Q: What does rev-vdW-DF2 give for an ordered monolayer of the sulfonic acid C8H18O3S (R-SO3H → RSO3* + H*, R = octyl, H* on a surface anion) on bare (100) surface of MgO (surface density 3.79 molecules per nm², 1 in each cell) (remark: this kind of calculation missed its lab check)?
A: The monolayer thickness (from the uncoated surface's top atom to the molecules', not counting H) is 9.6 Å.

Task: estimate the rev-vdW-DF2 result for an ordered monolayer of the aminosilane C6H17NSi (O-H* + R-SiMe2(NMe2) → O-SiMe2R* + HNMe2, R = ethyl) on 4H-SiC(0001), with one OH on each top Si atom (2.04 molecules per nm², 1 per cell) (remark: this kind of calculation missed its lab check; on the hexagonally stacked one of this polytype's two terraces).
Answer: monolayer thickness (from the uncoated surface's top atom to the molecules', not counting H) 4.0 Å

Task: estimate the rev-vdW-DF2 result for an ordered monolayer of the phosphonic acid C11H25O3P (R-PO(OH)2 → RPO3H* + ½ H2, R = undecyl) on clean Ir(111) (surface density 4.49 molecules per nm², 2 in each cell) (remark: this kind of calculation missed its lab check).
Answer: monolayer thickness (from the uncoated surface's top atom to the molecules', not counting H) 14.7 Å

Q: What does rev-vdW-DF2 give for an ordered monolayer of the amine C18H39N (R-NH2 → RNH2*, R = octadecyl) on bare (110) surface of NiAl (surface density 3.46 molecules per nm², 2 in each cell) (remark: this kind of calculation missed its lab check)?
A: The monolayer thickness (from the uncoated surface's top atom to the molecules', not counting H) is 16.1 Å.

Q: What does rev-vdW-DF2 give for an ordered monolayer of the silanetriol C4H12O3Si (O-H* + R-Si(OH)3 → O-Si(OH)2R* + H2O, R = butyl) on hydroxylated rutile SnO2(110), with 4.7 terminal OH and 4.7 bridging OH per nm² (surface density 3.11 molecules per nm², 2 in each cell) (remark: this kind of calculation missed its lab check; sensitive to the slab's thickness; the silanes aren't cross-linked; includes a rearrangement of the surface)?
A: The monolayer thickness (from the uncoated surface's top atom to the molecules', not counting H) is 4.8 Å.